## (110)-oriented MoNiTi2 surface (P4/mmm), 8.7 Å slab
LDA results
E_vac − EF: 4.52 eV

## Ta5W4Zn, (101)-oriented film, ~13 Å thick ({510} of the parent cubic lattice), outermost Ta replaced by V
HISS results
remark: doubtful
E_vac − EF: 3.81 eV

## (101)-oriented Au3CaY2 surface (P4/mmm), 10.1 Å slab
rVV10 results
E_vac − EF: 3.68 eV

## LuPd2Si (Pnma), (100) surface, 3.6 Å film
r²SCAN results
E_vac − EF: 4.08 eV

## (110)-oriented InY8Zn2 surface (C2/m), 14.4 Å slab
LDA results
E_vac − EF: 2.20 eV

## (110)-oriented Ir2Si surface (Fm-3m), 11.9 Å slab
HSE results
E_vac − EF: 5.10 eV

## (110)-oriented MoNbTaW surface (F-43m), 6.8 Å slab
r²SCAN results
E_vac − EF: 4.74 eV

## (100)-oriented Cu2La3Sn2 surface (Immm), 8.8 Å slab
HSE results
E_vac − EF: 3.08 eV

## (10-11)-oriented Co2Sn4Zn surface (R-3m), 10.8 Å slab
optPBE-vdW results
E_vac − EF: 4.50 eV

## Zr4TiZn5 (P4/mmm), (110) surface, 6.9 Å film
GGA-PBEsol results
E_vac − EF: 4.17 eV

## (001)-oriented AuTi2 surface (I4/mmm), 16.7 Å slab
GGA-PBEsol results
E_vac − EF: 4.15 eV

## (110)-oriented InPtZr surface (F-43m), 4.5 Å slab
r²SCAN+SOC results
E_vac − EF: 4.35 eV